Rh5Ge2Bi in Pbam; r²SCAN+rVV10; shear modulus: 56 GPa; Young's modulus: 150 GPa
Zn9InC10N20 in P1; DFT-r2SCAN; shear modulus: 21 GPa; Young's modulus: 57 GPa